DFT results

| Formula | Space group | System | Theory | Remark | Result |
|---|---|---|---|---|---|
| trigonal SrCaAu2Sn2 | P-3m1 | - | DFT-PBEsol | - | stiffness matrix element C33 71.75 GPa; stiffness matrix element C44 26.99 GPa; polarization-averaged intraband plasma energy 3.722 eV; ħω_p,ab 3.858 eV; c-axis unscreened plasma energy 3.432 eV; ⟨ρλ⟩ (orientational average) 24.67 10⁻¹⁶ Ω m² |
| CdBi2HfO6 | R3 | on the lattice of MgBi2HfO6 | r2SCAN-L | - | computed direct band gap 3.300 eV |
| orthorhombic Rb2Ag2TiSe4 | C222 | - | r2SCAN+D3(BJ)-ATM | - | hole eff. mass (directional harmonic avg.) 0.729 m0 |
| rhombohedral FrOsF6 | R-3m | - | r2SCAN+rVV10 | doubtful | effective mass of electrons 5.10 m0 |
| orthorhombic SiGe3 | Imm2 | - | DFT (LDA) | - | ω_max(Γ) of the simulation cell 399.0 cm⁻¹ |
| cubic SrZn2In | F-43m | - | HISS | without LO-TO splitting | top zone-centre optical mode 165 cm⁻¹ |
| Y2HfNiCu2Al3 | Amm2 | - | DFT-PBEsol | - | mean density of states in a window of roughly ±0.2 eV centred on EF 0.759 states/eV per atom; G_VRH 39.46 GPa; E_VRH 105.2 GPa; Poisson's ratio from the Hill-averaged bulk and shear moduli 0.334; vL (polycrystal) 4.889 km/s; vt (polycrystal) 2.442 km/s |
| tetragonal CuNi4AlP | P4/mmm | with the lattice vectors of PdNi4AlP | DFT-PBEsol | - | electron-phonon resistivity at 300 K 9 μΩ-cm |
| CdZn2S3 | P63mc | - | DFT-HSE06 | - | atomic volume 22 Å³ per atom |
| orthorhombic Sc2AgGa3 | Pmm2 | - | DFT-r2SCAN | - | mean density of states in a window of roughly ±0.4 eV centred on EF 0.498 states/eV per atom; ω_max(Γ) of the simulation cell 257.3 cm⁻¹ |
| monoclinic LuAs2P | Pm | - | DFT-r2SCAN | - | ⟨d⟩ from the Lu site to its 9 NNs 2.964 Å |
| tetragonal ScZrRuAu | P4mm | - | rev-vdW-DF2 | doubtful | ⟨vF⟩ 3.759 10⁵ m/s |
| tetragonal Nb2Pt | I4/mcm | at a pressure of 12 GPa | AM05 | - | softest optical mode frequency at q = 0 (negative if unstable) 87.39 cm⁻¹ |
| cubic Y6InBiCO | F-43m | - | DFT-PBEsol | - | ΔHf -1.1 eV/atom |
| tetragonal CaCdCu | P4/nmm | - | DFT-PBEsol | without LO-TO splitting | top zone-centre optical mode 185 cm⁻¹ |
| rhombohedral CdHg3SeTe3 | R3m | - | N12 | - | G_VRH 14.12 GPa; E_VRH 37.80 GPa; stiffness matrix element C11 61.56 GPa; stiffness matrix element C12 29.02 GPa; stiffness matrix element C13 25.75 GPa; stiffness matrix element C33 67.09 GPa |
| SnGe4S2Se3 | R3m | - | DFT-r2SCAN | doubtful: it relaxed to a cell whose proportions differ from the given one's by over 8% | atomic volume 24 Å³ per atom |
| orthorhombic Li2CaCl2Br2 | Cmmm | - | PET-MAD-S 1.6 (machine-learned potential) | - | softest optical mode frequency at q = 0 (negative if unstable) -113.3 cm⁻¹ |
| triclinic Cs2Ta2TeSSe4 | P1 | - | DFT-r2SCAN | - | atomic volume 32 Å³ per atom |
| orthorhombic Mg3ZnO4 | Cmmm | - | DFT (LDA) | - | computed energy gap 3.4 eV |
| La2Hf2O7 | C2/m | - | DFT-HSE06 | - | atomic volume 18 Å³ per atom |
| tetragonal MoPt2Ni | P4/mmm | - | DFT-r2SCAN | - | net spin moment 0.5 μB/atom |
| cubic ZrCu2Zn | Fm-3m | - | DFT-PBEsol | - | computed energy gap 0.0 eV |
| BaMgPt2O6 | Amm2 | - | DFT-PBEsol | - | ΔHf -1.4 eV/atom |
| L12 Pt3Pd | - | - | DFT-PBEsol | - | softest optical mode frequency at q = 0 (negative if unstable) 127.3 cm⁻¹; electron-phonon coupling constant λ 0.431; electronic mean free path at T = 300 K 6.325 nm |
| Li4Se3S | P3m1 | - | DFT-HSE06 | - | atomic volume 19 Å³ per atom |
| monoclinic TaWMo2 | C2/m | - | optB88-vdW | - | mean density of states in a window of roughly ±0.2 eV centred on EF 0.428 states/eV per atom; ⟨vF⟩ 7.497 10⁵ m/s |
| tetragonal Cd2GeSiAs4 | I-4 | - | DFT-r2SCAN | - | hole eff. mass (directional harmonic avg.) 0.106 m0; ω_max(Γ) of the simulation cell 375.5 cm⁻¹ |
| Mg4InSn | P4/mmm | - | PET-MAD-S 1.6 (machine-learned potential) | - | atomic volume 26 Å³ per atom |
| tetragonal Cd3Pt4Al | I4/mmm | - | DFT-PBEsol | - | stiffness matrix element C33 242.3 GPa; stiffness matrix element C44 71.13 GPa; Poisson's ratio from the Hill-averaged bulk and shear moduli 0.342; vL (polycrystal) 4.189 km/s; vt (polycrystal) 2.051 km/s; θD from elastic constants 271.8 K |
| tetragonal AgHg2GaTe4 | I-42m | +2.4% (001) biaxial strain | DFT-PBEsol | - | computed energy gap 0.0 eV |
| monoclinic PbSi4GeC4 | Cm | - | r2SCAN+SOC | doubtful: it includes the strain energy of another functional's geometry | ΔHf 0.3 eV/atom |